DFT results

| compound | system | functional | remark | initial-state O 1s binding-energy shift (relative to its element's mean in the defect-free film) [eV] | initial-state O 1s binding-energy shift (relative to the same atom without the defect) [eV] |
|---|---|---|---|---|---|
| low-density amorphous InGaZnO4 (5.53 g/cm³) | O atom (bonded to 2 In and 1 Ga; 3.95 Å from the defect) at an O vacancy (charge +2; the missing O was bonded to 3 In and 1 Zn; nearest metals In at 2.2 Å, In at 2.4 Å, In at 2.8 Å, In at 3.3 Å and Zn at 3.5 Å) | DFT-r2SCAN | not checked against measurements; a learned potential made the glass; includes a lasting rearrangement of the glass; without the cell's charged background, about 0.2 eV higher per unit of positive charge; with the core hole its sign may differ | 0.29 | 0.02 |